First-principles data

Crystal, Space group, System, Theory, Remark, Result
hexagonal CdSe, -, uniaxial [0001] strain of +1%, PBE, without LO-TO splitting, highest phonon wavenumber at q = 0 (without LO–TO splitting) 171 cm⁻¹
WO3, P4/nmm, -1.6% biaxial strain in the (001) plane, PET-MAD-S 1.6 (machine-learned potential), -, lowest optical phonon frequency at Γ (imaginary shown as negative) -124.5 cm⁻¹